Simulation summary

Formula	Symmetry	Theory	Incompressibility [GPa]
half-Heusler ScPtSb	F-43m	DFT (r2SCAN)	124
LiAlW4Si7N16	R3m	DFT (r2SCAN)	123
K2TlW2Mo2O12	P-4m2	DFT (r2SCAN)	209
KCaH3	Pnma	DFT (r2SCAN)	26
ZnGaAlGeAs4	I-4	DFT (r2SCAN)	72
Ni4Nb2O9	P3c1	r²SCAN+U	189
RhTiTaO6	P42nm	r²SCAN+U	243
Nb2MoTc2	P4mm	DFT (r2SCAN)	255
Mn2FeAl	Imm2	DFT (r2SCAN)	105
AlGePN4	I212121	DFT (r2SCAN)	228
Gd8Sc8W7TeO48	P1	DFT (r2SCAN)	161
Ca2Fe3Sb(PO4)6	R3	r²SCAN+U	108
LiYSi	P63/mmc	DFT (PBEsol)	68
Li2FeRhO4	Imma	r²SCAN+U	134
Mg3MoO6	R-3	DFT (r2SCAN)	146
Cu7Co6ScO14	R-3	r²SCAN+U	188
yttrium(III) iodide	R-3c	DFT (r2SCAN)	16
MgNi3O7	R-3	DFT (r2SCAN)	114
KCaHS	R3m	DFT (PBEsol)	25
Cs5RbIn2Bi2As2	C2/m	r²SCAN+rVV10	10
AgGaGe2P4	I-42m	DFT (r2SCAN)	82
Ni2Be3Si	P-3m1	DFT (r2SCAN)	185
PbSc2Te3Se	Pnma	DFT (r2SCAN)	42
YGaC3	P6/mmm	DFT (r2SCAN)	144